Simulation summary

We ran B3LYP-D4/C-PCM with 12 explicit outer waters on aqueous [TaCl6]⁻ (octahedral, singlet) and found that its mean distance from tantalum to the coordinated chlorine atoms is 2.386 Å, its hydrogen-bond number N$_{HB}$ (donor: solute, acceptor: outer waters) is 0.00 and its no. of H-bonds accepted from outer H₂O is 3.